DFT results

Q: What does vdW-DF2 give for orthorhombic barium scandium aluminum oxide (Ba3ScAlO6) in Cmcm (remark: doubtful: it includes the strain energy of another functional's geometry)?
A: The heat of formation is -3.28 eV/atom.

Q: What does r²SCAN give for monoclinic CoLa2SiGe in Cm?
A: The lattice parameter along the a axis is 11.17 Å, the unit-cell parameter b is 4.181 Å, the unit-cell parameter c is 10.98 Å, the density is 6.386 g/cc, the avg. NN distance r_NN is 2.629 Å and the β (conventional cell) is 117.4 degrees.

Q: What does GGA-PBEsol give for orthorhombic strontium lead hafnium oxide (SrPbHf2O6) in Imm2?
A: The heat of formation is -3.09 eV/atom.

Task: estimate the r2SCAN0 result for Sc2V2AsP3O16 in Cm (spins alternating (001) planes).
Answer: calculated direct gap E_g,dir 4.752 eV and highest spin magnetic moment among all atomic sites 1.879 μB